r²SCAN+rVV10 run on trigonal Sb2Se (space group P-3m1, No. 164) finished: G = 22 GPa, elastic modulus = 55 GPa
DFT (r2SCAN) run on zeta-dimanganese nitride (space group Pbcn, No. 60) finished: ΔE_f = -0.46 eV per atom
r²SCAN+rVV10 run on orthorhombic Bi3Pt2Ca3 (space group Cmcm, No. 63) finished: lowest energy change on exchanging the positions of two dissimilar atoms = 1.38 eV
DFT (r2SCAN) run on tetragonal Ta2HfN (space group P4/nmm, No. 129), Cl at an interstitial site (Cl_{i}) finished: difference in total cell magnetic moment (with minus without one interstitial Cl atom) = 0.00 μB
DFT (r2SCAN) run on orthorhombic GaInN2 (space group Pmc21, No. 26) finished: crystal density = 6.61 g/cc, formation energy with respect to competing phases = 33 meV per atom, cohesive energy E_c = 4.05 eV per atom
DFT (r2SCAN) run on UNiGa5 (space group P4/mmm) finished: lowest energy change on exchanging the positions of two dissimilar atoms = 2.04 eV
DFT (r2SCAN) run on triclinic TcNb3In4Bi8O28 (space group P1, No. 1) (remark: the magnetic order is undecided) finished: net magnetic moment μ = 0.05 μB/atom
DFT (r2SCAN) run on orthorhombic WPt31S32(121) surface (space group Imm2, No. 44) (remark: may be polar) finished: surface energy σ = 1.14 J/m^2